C16H28CuN2O2 (C2/c) by HSE06+D3 -> calculated bandgap 2.85 eV
Ba2YInAg2S2Se4 (No. 12), uniaxial ε_[100] = +1.5%, ε_⊥ = 0 by r2SCAN0 -> calculated bandgap 2.30 eV
TaPt3Se8 (C2/m), +1.6% uniaxial strain along [001], other dimensions held by HSE06+D3(BJ) -> calculated bandgap 0.00 eV
InGa5Sb3As3 (No. 25) by HSE06 hybrid DFT -> calculated bandgap 0.00 eV
TaSiC2 (No. 25) by r2SCAN+rVV10 -> calculated bandgap 0.00 eV
SnGe5Se5Te (No. 156) by HSE06 hybrid DFT -> calculated bandgap 0.57 eV
CdHg2ZnS4 (No. 1) by HSE06 hybrid DFT -> calculated bandgap 1.35 eV
TiRh4In3 (No. 139) by r2SCAN-L -> calculated bandgap 0.00 eV
Rh3P2 (No. 115) by HSEsol+SOC -> calculated bandgap 0.00 eV
MgMnSe2 (P4/mmm), at 5 GPa by PBEsol+DMFT (remark: not the ground state) -> calculated bandgap 0.52 eV
L10 NiPt (No. 123), [001], [100] shear strain component = +3% by HSE06 hybrid DFT -> calculated bandgap 0.00 eV [lab value: unstrained Pt0.5Ni0.5 (alloy, disordered fcc, Fm-3m): band gap 0 eV (a metal, no gap)]
AlAsSSe3 (No. 1), with the lattice vectors of AlPSSe3 by HSE06 hybrid DFT -> calculated bandgap 1.82 eV